Simulation summary

4H-SiC (space group P63mc), Be on Si's site next to Ge on Si's site, 4H polytype, charge -1, spin 1/2, on the hexagonal site of Si and the hexagonal site of Si, about C1 symmetry, nucleus: C with 4 Si at 1.88 to 1.90 Å, 2.97 Å from the atom with the most spin, mean of 2 alike; DD-PBE0 on HSE06 geometries; isotropic HFCC for ¹³C: 9.20 MHz; dipolar part of the ¹³C hyperfine interaction, (A∥ − A<sub>iso</sub>)/2: 4.15 MHz; spin density integrated over the atom's Voronoi cell: 0.037 electrons